DFT results

reduced-density amorphous InGaZnO4 (ρ = 4.75 g cm⁻³), O atom (bonded to 1 In, 1 Ga and 1 Zn; 2.63 Å from the defect) at an O vacancy holding two H (charge +2; as one H on metal and a hydroxyl; the missing O was bonded to 2 In and 1 Ga; nearest metals Ga at 1.7 Å, In at 2.0 Å, In at 2.3 Å, In at 3.6 Å and Zn at 4.6 Å)
functional: r²SCAN
remark: not checked against measurements; a learned potential made the glass; without the cell's charged background, about 0.2 eV higher per unit of positive charge; with the core hole its sign may differ
initial-state chemical shift of the O 1s binding energy from its mean in the defect-free film: -0.07 eV
initial-state O 1s core-level shift (CLS) from the same atom's binding energy in the pristine structure: 0.21 eV